Computed values

GGA-PBEsol run on Zr2LuN3 (I4/mmm, no. 139) finished: resistivity times mean free path, ρλ (in the basal plane) = 8.944 10⁻¹⁶ Ω m², resistivity times mean free path, ρλ (along c) = 14.21 10⁻¹⁶ Ω m², Poisson's ratio (Hill average) = 0.219, longitudinal speed of sound in a polycrystal = 7.136 km/s, transverse speed of sound in a polycrystal = 4.281 km/s, elastic Debye temperature = 614.1 K